Simulation summary

| compound | symmetry | case | method | remark | result |
|---|---|---|---|---|---|
| CaCuIn2 | Cmcm | (010) surface, 5.3 Å film | vdW-DF3-opt1 | - | E_vac − EF 3.29 eV |
| ZnCaBa | #129 | - | PET-OMAD-S (machine-learned potential) | - | wavenumber of the lowest-lying optical phonon at the Brillouin zone centre (negative if imaginary) 32.28 cm^-1 |
| TiMoGe4 | C2/m | Zr substituting for Ti, 1 in 6 | GAM | doubtful: it includes the strain energy of another functional's geometry | substitutional energy 0.23 eV |
| Ni6RhW(100) slab | #139 | 9.1 Å film | DFT-HSE06 | - | calculated band gap Eg 0.00 eV |
| Sn2InTe3(11-20) slab | #164 | 8.8 Å film | MS1 | doubtful: it includes the strain energy of another functional's geometry | specific surface energy 0.24 J m-2 |
| Zr4ZnC2Bi | #187 | neutral vacancy on the carbon sublattice (VC), 32-atom cell | DFT-r2SCAN | - | mean outward NN displacement Δr around the defect 0.067 Å; maximum host-atom displacement 0.211 Å |
| SrCa2Al | P4mm | - | SevenNet-0 (machine-learned potential) | - | V/N 37.2 Å3/atom |
| Ru3NbGe2(110) slab | #123 | 6.3 Å film | r2SCAN+D3(BJ)+SOC | - | electronic density of states near the Fermi level (within about 0.2 eV) 0.460 states/eV per atom |